Calculated properties

| crystal | space group | case | theory | remark | result |
|---|---|---|---|---|---|
| La$_2$InCuSi$_2$ | P-6m2 | - | MS-PBEl | - | density of states within about 0.2 eV of the Fermi level 0.613 states/eV per atom |
| FeCoNi$_2$ | P4/mmm | - | DFT-LDA | - | density of states within about 0.2 eV of the Fermi level 0.842 states/eV per atom; mean Fermi velocity 3.040 10⁵ m/s; spin polarisation near the Fermi level -38.27 %; largest spin moment on one atom 2.510 μB |
| Mg$_2$Ti$_4$CN | P-3m1 | - | mBEEF | - | volume 14.9 Å³/atom |
| W2IrNiCu2Al2 | P-4m2 | - | DFT (PBEsol) | - | volume 13.4 Å³/atom |
| YGaOSe2 | P4/nmm | on the lattice of YInOSe2 | r2SCAN meta-GGA | - | computed band gap 0.98 eV |
| Sr$_2$Mg$_4$Pt$_2$SnPb | Amm2 | - | N12 | - | energy of formation -0.43 eV/atom |
| Cs3RbS2 | P-4m2 | at 1.5 GPa | r2SCAN meta-GGA | without LO-TO splitting | top optical phonon 194 cm-1 |
| NbTi2MoB4 | Amm2 | - | r2SCAN meta-GGA | - | density of states within about 0.2 eV of the Fermi level 0.301 states/eV per atom |
| ordered Sc$_2$S$_{0.5}$Se$_{2.5}$ | C2/m | - | DFT (PBEsol) | without LO-TO splitting | top optical phonon 309 cm-1 |
| Pt$_8$NiPd | P4/m | (001) plane strained biaxially by +1.6%, remaining dimensions unchanged | r2SCAN meta-GGA | without LO-TO splitting | top optical phonon 183 cm-1 |
| BaHOI | P6$_3$mc | - | MACE-MPA-0 (machine-learned potential) | - | shear modulus (Hill average) 5.62 GPa; Young's modulus (Hill average) 15.67 GPa; elastic constant C11 38.08 GPa; elastic constant C12 22.81 GPa; elastic constant C13 11.87 GPa; elastic constant C33 50.83 GPa |
| Au$_3$InSb | P-6m2 | - | WC | - | density of states within about 0.2 eV of the Fermi level 0.500 states/eV per atom |